{"formula": "a-InGaZnO₄ (cooling rate 3 K/ps)", "case": "Ga atom (neighbours O at 1.82, 1.83, 1.88 and 1.96 Å; nearest metal Zn at 2.91 Å; 2.09 Å from the defect) at an O vacancy (charge +2; the missing O was bonded to 2 In and 1 Ga; nearest metals In at 2.0 Å, Ga at 2.1 Å, Ga at 2.5 Å, In at 2.7 Å and Ga at 3.3 Å)", "xc": "LAK ΔSCF on r2SCAN geometries", "remark": "not checked against measurements; a learned potential made the glass; without the cell's charged background, about 0.2 eV higher per unit of positive charge", "gallium 2p core-level binding energy minus its mean value in the film without defects [eV]": 0.13}
{"formula": "zinc-blende GaP", "sg": "F-43m", "case": "vacancy of Ga next to a vacancy of P, charge -2, atom: Ga with 4 P at 2.31 to 2.39 Å, 3.8 Å from the defect", "xc": "HSE06 ΔSCF on r2SCAN geometries", "remark": "such values missed their lab check, which had only other elements; one k-point can split like atoms by about 0.3 eV", "E_B(Ga 2p) − E_B(Ga 2p, perfect crystal) [eV]": -0.86}
{"formula": "amorphous form of Ga₂O₃", "case": "Ga atom (with a share of the trapped electrons; neighbours O at 1.81, 1.92 and 1.95 Å; nearest metal Ga at 2.45 Å; 4.79 Å from the defect) at interstitial H (charge -1; as a hydroxyl; nearest metals Ga at 2.4 Å, Ga at 2.5 Å, Ga at 2.7 Å, Ga at 2.9 Å and Ga at 3.2 Å)", "xc": "HSE06 ΔSCF on r2SCAN geometries", "remark": "not checked against measurements; a learned potential made the glass; metals trap two of the electrons; includes a lasting rearrangement of the glass; without the cell's charged background, about 0.2 eV higher per unit of positive charge", "gallium 2p core-level binding energy minus its mean value in the film without defects [eV]": -0.93}
{"formula": "amorphous In-Ga-Zn-O (In:Ga:Zn = 2:3:1)", "case": "random atom, defect-free", "xc": "r2SCAN ΔSCF", "remark": "not checked against measurements; a learned potential made the glass", "Ga 2p BE shift vs. the defect-free film's Ga mean (average of 16 sites) [eV]": 0.09, "lowest of 16 site-resolved gallium 2p binding-energy shifts, with the gallium mean in the defect-free film taken as zero [eV]": -0.46, "E_b(Ga 2p, highest of 16 sites) − E_b(Ga 2p, defect-free film mean) [eV]": 0.50, "intersite spread in the chemical shift of the Ga 2p photoelectron binding energy (1σ, 16 sites) [eV]": 0.28, "mean Ga 2p binding energy of the 12 sites bound to 4 O minus that of all Ga atoms in the defect-free film [eV]": 0.07, "mean Ga 2p binding energy of the 4 sites bound to 5 O minus that of all Ga atoms in the defect-free film [eV]": 0.15}
{"formula": "amorphous In-Ga-Zn-O (In:Ga:Zn = 1:4:1)", "case": "Ga atom (neighbours O at 1.80, 1.83 and 1.93 Å; H at 1.62 Å; nearest metal Ga at 3.08 Å; 1.62 Å from the defect) at an O vacancy holding one H (charge +1; as H on metal; the missing O was bonded to 1 In, 2 Ga and 1 Zn; nearest metals Ga at 1.8 Å, Zn at 2.1 Å, Ga at 2.3 Å, In at 2.4 Å and Ga at 3.5 Å)", "xc": "HSE06 ΔSCF on r2SCAN geometries", "remark": "not checked against measurements; a learned potential made the glass; without the cell's charged background, about 0.2 eV higher per unit of positive charge", "gallium 2p core-level binding energy minus its mean value in the film without defects [eV]": 0.24}
{"formula": "Ga-Zn-O in the amorphous phase (Ga:Zn at. ratio 1:2)", "case": "Ga atom (neighbours O at 1.76, 1.77 and 1.79 Å; nearest metal Zn at 2.84 Å; 2.59 Å from the defect) at an O vacancy (charge +2; the missing O was bonded to 1 Ga and 2 Zn; nearest metals Zn at 1.7 Å, Ga at 2.6 Å, Zn at 3.1 Å, Zn at 3.2 Å and Ga at 3.3 Å)", "xc": "LAK ΔSCF on r2SCAN geometries", "remark": "not checked against measurements; a learned potential made the glass; without the cell's charged background, about 0.2 eV higher per unit of positive charge", "gallium 2p core-level binding energy minus its mean value in the film without defects [eV]": 0.65}
{"formula": "Al₂O₃/In₀.₅Ga₀.₅As(110) interface", "case": "Ga atom (bonded to 1 F at 1.92 Å and 3 As at 2.43 to 2.57 Å; bonded to the added F; 1.4 Å into the In0.5Ga0.5As from the interface) at an As dangling bond (backed by two Ga and one In) with added F (charge -2; 1.7 Å into the In0.5Ga0.5As from the interface) in a stack", "xc": "PBEsol ΔSCF on HSE06 geometries", "remark": "atoms' shifts narrowly missed their lab check; one small model of the interface; the alloy is an ordered stand-in; the passivant doesn't stay bonded at the defect; the defect has rebonded away from its first site", "Ga 2p core-level shift relative to the same atom in the defect-free structure [eV]": -0.93, "Ga 2p initial-state shift referenced to the same atom without the defect [eV]": -1.09, "Ga 2p chemical shift due to final-state effects, relative to the same atom in the defect-free system [eV]": 0.16}
{"formula": "amorphous HfO₂ film on amorphous InGaZnO₄", "case": "Ga atom (bonded to 5 O at 1.85 to 2.20 Å; 3.3 Å from the defect's centre; 4.1 Å into the amorphous InGaZnO4 from the interface) at interstitial H (charge +1; 6.8 Å into the amorphous InGaZnO4 from the interface) in a stack", "xc": "HSE06 ΔSCF", "remark": "atoms' shifts narrowly missed their lab check; one small model of the interface", "Ga 2p core-level shift relative to the same atom in the defect-free structure [eV]": 0.50}
{"formula": "amorphous Ga-Zn oxide (Ga:Zn = 5:1)", "case": "nearest metal to an H on metal at interstitial H (charge -1)", "xc": "r2SCAN ΔSCF", "remark": "not checked against measurements; a learned potential made the glass; without the cell's charged background, about 0.2 eV higher per unit of positive charge; some sites include a lasting rearrangement of the glass; most sites probably have a lower form", "Ga 2p core-level shift (CLS) averaged over 26 Ga sites and referenced to the mean Ga binding energy in the defect-free film [eV]": -0.22, "lowest Ga 2p chemical shift from the mean gallium binding energy in the defect-free film (26 sites where the atom is gallium) [eV]": -0.73, "highest Ga 2p core-level shift among 26 Ga sites, relative to the mean Ga 2p binding energy of the defect-free film [eV]": 0.27, "average Ga 2p BE shift for the 11 sites with 3 O and 1 H nearest neighbors (vs. the Ga mean in the defect-free film) [eV]": -0.02, "average Ga 2p BE shift for the 13 sites with 4 O and 1 H nearest neighbors (vs. the Ga mean in the defect-free film) [eV]": -0.35, "Zn 2p core-level shift (CLS) averaged over 6 Zn sites and referenced to the mean Zn binding energy in the defect-free film [eV]": 0.03}
{"formula": "In-Ga-O in the amorphous phase (In:Ga at. ratio 2:1)", "case": "metal atom (of those within 4 Å) whose 1s level changes most at an O vacancy (charge +2)", "xc": "LAK ΔSCF on r2SCAN geometries", "remark": "not checked against measurements; a learned potential made the glass; without the cell's charged background, about 0.2 eV higher per unit of positive charge; some sites aren't minima in HSE06; some sites include a lasting rearrangement of the glass", "Ga 2p core-level shift (CLS) averaged over 14 Ga sites and referenced to the mean Ga binding energy in the defect-free film [eV]": 0.25, "lowest Ga 2p chemical shift from the mean gallium binding energy in the defect-free film (14 sites where the atom is gallium) [eV]": -0.23, "highest Ga 2p core-level shift among 14 Ga sites, relative to the mean Ga 2p binding energy of the defect-free film [eV]": 0.62}
{"formula": "amorphous Ga-Zn oxide (Ga:Zn = 2:1)", "case": "Ga atom (neighbours O at 1.82, 1.85, 1.89 and 1.92 Å; nearest metal Zn at 2.63 Å; 2.88 Å from the defect) at interstitial H (charge +1; as a hydroxyl; nearest metals Ga at 2.4 Å, Ga at 2.4 Å, Ga at 2.6 Å, Ga at 2.9 Å and Ga at 2.9 Å)", "xc": "HSE06 ΔSCF on r2SCAN geometries", "remark": "not checked against measurements; a learned potential made the glass; includes a lasting rearrangement of the glass; without the cell's charged background, about 0.2 eV higher per unit of positive charge", "gallium 2p core-level binding energy minus its mean value in the film without defects [eV]": 0.22}
{"formula": "In-Ga-O in the amorphous phase (In:Ga at. ratio 1:5)", "case": "Ga atom (with a share of the trapped electrons; neighbours O at 1.91, 1.99 and 2.03 Å; H at 1.72 Å; nearest metal In at 2.75 Å; 1.72 Å from the defect) at an O vacancy holding one H (charge -1; as H on metal; the missing O was bonded to 1 In and 2 Ga; nearest metals In at 1.9 Å, Ga at 2.0 Å, Ga at 2.8 Å, Ga at 3.5 Å and Ga at 3.6 Å)", "xc": "HSE06 ΔSCF on r2SCAN geometries", "remark": "not checked against measurements; a learned potential made the glass; it may ionize in a larger cell; metals trap two of the electrons, and in HSE06 such forms are almost never as stable as charge +1; without the cell's charged background, about 0.2 eV higher per unit of positive charge", "gallium 2p core-level binding energy minus its mean value in the film without defects [eV]": -0.74}
{"formula": "Ga-Zn-O in the amorphous phase (Ga:Zn at. ratio 1:1)", "case": "random atom, defect-free", "xc": "LAK ΔSCF on r2SCAN geometries", "remark": "not checked against measurements; a learned potential made the glass", "Ga 2p BE shift vs. the defect-free film's Ga mean (average of 16 sites) [eV]": -0.02, "lowest of 16 site-resolved gallium 2p binding-energy shifts, with the gallium mean in the defect-free film taken as zero [eV]": -0.40, "E_b(Ga 2p, highest of 16 sites) − E_b(Ga 2p, defect-free film mean) [eV]": 0.39, "intersite spread in the chemical shift of the Ga 2p photoelectron binding energy (1σ, 16 sites) [eV]": 0.22, "mean Ga 2p binding energy of the 13 sites bound to 4 O minus that of all Ga atoms in the defect-free film [eV]": 0.00, "mean Ga 2p binding energy of the 3 sites bound to 5 O minus that of all Ga atoms in the defect-free film [eV]": -0.12}
{"formula": "In-Ga-O in the amorphous phase (In:Ga at. ratio 1:1)", "case": "Ga atom (neighbours O at 1.82, 1.83 and 1.86 Å; H at 1.60 Å; nearest metal Ga at 3.13 Å; 1.6 Å from the defect) at an O vacancy with one H 2.1 Å away (charge -1; as H on metal; the missing O was bonded to 3 Ga; the metals nearest to the vacant site are Ga at 1.7 Å, In at 1.7 Å, Ga at 2.7 Å, Ga at 3.3 Å and Ga at 3.4 Å)", "xc": "LAK ΔSCF on r2SCAN geometries", "remark": "not checked against measurements; a learned potential made the glass; metals trap two of the electrons, and in HSE06 such forms are almost never as stable as charge +1; includes a lasting rearrangement of the glass; without the cell's charged background, about 0.2 eV higher per unit of positive charge", "gallium 2p core-level binding energy minus its mean value in the film without defects [eV]": -0.33}
{"formula": "Al2O3 on GaN(0001)", "case": "Ga atom (bonded to 3 N at 1.86 to 1.87 Å; 3.2 Å from the defect's centre; 1.4 Å into the GaN from the interface at the Ga face (0001) of GaN) at an O vacancy with added 2 H (charge +4; 1.7 Å into the amorphous Al2O3 from the interface at the Ga face (0001) of GaN) in a stack", "xc": "PBEsol ΔSCF on HSE06 geometries", "remark": "atoms' shifts narrowly missed their lab check; one small model of the interface; the glass has partly ordered; includes a wider rearrangement of the stack; the passivant doesn't stay bonded at the defect", "Ga 2p core-level shift relative to the same atom in the defect-free structure [eV]": 1.87, "Ga 2p initial-state shift referenced to the same atom without the defect [eV]": 2.16, "Ga 2p chemical shift due to final-state effects, relative to the same atom in the defect-free system [eV]": -0.29}
{"formula": "pseudomorphic Al₀.₂₅Ga₀.₇₅N/GaN(0001)", "case": "Ga atom (bonded to 3 N at 1.95 to 2.00 Å; 1.9 Å from the defect's centre; 0.9 Å into the GaN from the interface at the Ga face (0001) of GaN) at an N vacancy (charge 0; spin moment 1 μB; 1.6 Å into the GaN from the interface at the Ga face (0001) of GaN) in a stack", "xc": "r2SCAN ΔSCF on HSE06 geometries", "remark": "atoms' shifts narrowly missed their lab check; one small model of the interface; the alloy is an ordered stand-in; the mean of any spin-split line", "Ga 2p core-level shift relative to the mean binding energy inside defect-free GaN [eV]": -0.18}
{"formula": "amorphous Al₂O₃ film on amorphous InGaZnO₄", "case": "Ga atom (bonded to 5 O at 1.81 to 2.21 Å; 3.7 Å from the defect's centre; 0.9 Å into the amorphous InGaZnO4 from the interface) at C on O's site with added H (charge +7; 4.6 Å into the amorphous InGaZnO4 from the interface) in a stack", "xc": "PBEsol ΔSCF on HSE06 geometries", "remark": "atoms' shifts narrowly missed their lab check; one small model of the interface; includes a wider rearrangement of the stack; an unsure alignment; atoms move off their sites", "Ga 2p binding energy shift relative to the average inside the defect-free amorphous InGaZnO₄ [eV]": 1.48, "initial-state contribution to the Ga 2p core-level shift relative to the mean line position inside defect-free amorphous InGaZnO₄ [eV]": 1.22, "final-state term in ΔE_B(Ga 2p), taking the interior mean of the defect-free amorphous InGaZnO₄ as zero [eV]": 0.26}
{"formula": "diamond-cubic Ge", "case": "Ga_{Ge}–Si_{Ge} center, at the measured lattice, charge -1, atom: Ga with 1 Si at 2.38 Å and 3 Ge at 2.43 Å, part of the defect", "xc": "r2SCAN ΔSCF", "remark": "such values missed their lab check, which had only other elements; one k-point can split like atoms by about 0.3 eV", "Ga 2p core-level shift with respect to Ga_Ge in the -1 charge state [eV]": -0.02, "Ga 2p BE shift due to initial-state effects, relative to the Ga-on-Ge defect at q = -1 [eV]": -0.01, "final-state screening term in ΔE_B(Ga 2p) relative to Ga_Ge(q = -1) [eV]": -0.01}
{"formula": "amorphous In-Ga-Zn-O (In:Ga:Zn = 10:1:1)", "case": "Ga atom (neighbours O at 1.80, 1.87, 1.87 and 1.88 Å; nearest metal In at 3.09 Å; 2.67 Å from the defect) at interstitial H (charge +1; as a hydroxyl; nearest metals In at 2.6 Å, Ga at 2.7 Å, In at 2.7 Å, In at 3.3 Å and In at 3.4 Å)", "xc": "r2SCAN ΔSCF", "remark": "not checked against measurements; a learned potential made the glass; includes a lasting rearrangement of the glass; without the cell's charged background, about 0.2 eV higher per unit of positive charge", "gallium 2p core-level binding energy minus its mean value in the film without defects [eV]": 0.37}
{"formula": "amorphous HfO₂ film on amorphous InGa₃Zn₂O₈", "case": "Ga atom (bonded to 5 O at 1.84 to 2.08 Å; 2.5 Å from the defect's centre; 5.7 Å into the amorphous InGa3Zn2O8 from the other interface) at an O vacancy with added 2 H (charge +4; 6.2 Å into the amorphous InGa3Zn2O8 from the interface) in a stack", "xc": "PBEsol ΔSCF on HSE06 geometries", "remark": "atoms' shifts narrowly missed their lab check; one small model of the interface; includes a wider rearrangement of the stack; atoms move off their sites; the passivant doesn't stay bonded at the defect", "Ga 2p core-level shift relative to the same atom in the defect-free structure [eV]": 0.46, "Ga 2p initial-state shift referenced to the same atom without the defect [eV]": 0.46, "Ga 2p chemical shift due to final-state effects, relative to the same atom in the defect-free system [eV]": 0.00}
{"formula": "HfO2 on GaN(0001)", "case": "Ga atom (bonded to 3 N at 1.99 to 2.00 Å; 0.0 Å from the defect's centre; 0.7 Å into the GaN from the interface at the Ga face (0001) of GaN) at a Ga dangling bond (backed by three N) (charge 0; spin moment 1 μB; 0.7 Å into the GaN from the interface at the Ga face (0001) of GaN) in a stack", "xc": "HSE06 ΔSCF", "remark": "atoms' shifts narrowly missed their lab check; one small model of the interface; the mean of any spin-split line", "Ga 2p core-level shift relative to the same atom in the defect-free structure [eV]": 0.01}
{"formula": "SiO₂/GaN(11̄00) interface", "case": "Ga atom (bonded to 3 N at 1.85 to 1.89 Å; 4.6 Å from the defect's centre; 1.2 Å into the GaN from the interface) at an N vacancy with added 2 H (charge +3; 0.3 Å into the amorphous SiO2 from the interface) in a stack", "xc": "HSE06 ΔSCF", "remark": "atoms' shifts narrowly missed their lab check; one small model of the interface; atoms move off their sites; the passivant doesn't stay bonded at the defect; a lower structure may be missing", "Ga 2p core-level shift relative to the mean binding energy inside defect-free GaN [eV]": 2.38}
{"formula": "amorphous Al₂O₃ film on amorphous InGa₃Zn₂O₈", "case": "Ga atom (bonded to 4 O at 1.85 to 1.97 Å; 3.0 Å from the defect's centre; 0.1 Å into the amorphous Al2O3 from the interface) at an O vacancy (charge +2; 1.9 Å into the amorphous Al2O3 from the interface) in a stack", "xc": "r2SCAN ΔSCF on HSE06 geometries", "remark": "atoms' shifts narrowly missed their lab check; one small model of the interface", "Ga 2p core-level shift relative to the same atom in the defect-free structure [eV]": 0.84}
{"formula": "wurtzite GaN", "sg": "P63mc", "case": "Cd on Ga's site next to F on N's site, charge -1, atom: Ga with 1 F at 1.88 Å and 3 N at 1.90 to 1.92 Å, 1.9 Å from the defect", "xc": "HSE06 ΔSCF on r2SCAN geometries", "remark": "such values missed their lab check, which had only other elements", "E_B(Ga 2p) − E_B(Ga 2p, perfect crystal) [eV]": 0.22}